K2AgAuTe2 (P-6m2) | DFT (PBEsol) | elastic constant C33: 25.49 GPa | elastic constant C44: 10.97 GPa | Poisson's ratio (Hill average): 0.277 | longitudinal speed of sound in a polycrystal: 2.964 km/s | transverse speed of sound in a polycrystal: 1.647 km/s | elastic Debye temperature: 174.3 K
hexagonal Al3NiIr2Ti3 (P-62m) | PBEsol+DMFT | largest lasting moment of a d shell in the paramagnet: 0.016 μB | largest instantaneous moment of a d shell: 1.574 μB | mass enhancement of the quasiparticles: 1.123